First-principles data

Formula & Symmetry & Case & Functional & Result \\
\hline
Nb2GeO6 & P-3m1 & - & SevenNet-0 (machine-learned potential) & frequency of the lowest Γ-point optical mode (negative values denote imaginary frequencies) -210.9 cm⁻¹ \\
CdSiBi2 & I-42d & - & r²SCAN & frequency of the lowest Γ-point optical mode (negative values denote imaginary frequencies) 17.26 cm⁻¹ \\
CoCuNi intermetallic & P3m1 & - & EAM (force field) & frequency of the lowest Γ-point optical mode (negative values denote imaginary frequencies) 108.2 cm⁻¹ \\
Sr2BN2Br & R-3m & (0001)-plane biaxial strain: -3%, cell clamped out of plane & GGA-PBEsol & frequency of the lowest Γ-point optical mode (negative values denote imaginary frequencies) 56.40 cm⁻¹; mean electronic dielectric constant ε_∞ 3.811; long-wavelength refractive index n_∞ averaged over polarisation directions 1.952; n_e − n_o 0.100 \\
strontium cadmium fluoride (Sr3CdF8) & Pm-3m & - & PET-MAD-S 1.6 (machine-learned potential) & frequency of the lowest Γ-point optical mode (negative values denote imaginary frequencies) 51.60 cm⁻¹ \\
zinc-blende ZnO & - & (111)-plane biaxial strain: +2%, cell clamped out of plane & PET-MAD-S 1.6 (machine-learned potential) & frequency of the lowest Γ-point optical mode (negative values denote imaginary frequencies) 359.8 cm⁻¹ \\
wurtzite HgTe & - & biaxial ε_∥ = -1.5%, (11-20) plane & LDA & frequency of the lowest Γ-point optical mode (negative values denote imaginary frequencies) 16.70 cm⁻¹ \\
ZrSiC2 & P3m1 & (0001)-plane biaxial strain: +2%, cell clamped out of plane & MACE-MPA-0 (machine-learned potential) & frequency of the lowest Γ-point optical mode (negative values denote imaginary frequencies) 47.75 cm⁻¹ \\